{"formula": "CsTaO3", "sg": "Pbcm", "xc": "r²SCAN", "mean atomic volume [Å3/atom]": 20.9}
{"formula": "ThCoGe2", "sg": "Cmcm", "xc": "r²SCAN", "net magnetic moment μ [Bohr magnetons per atom]": 0.00}
{"formula": "RhSnSb", "sg": "F-43m", "case": "(211) facet", "xc": "r²SCAN", "γ_surf [J/m^2]": 0.74}
{"formula": "LaAlWO6", "sg": "P-31c", "case": "(10-10) facet", "xc": "r²SCAN", "γ_surf [J/m^2]": 1.06}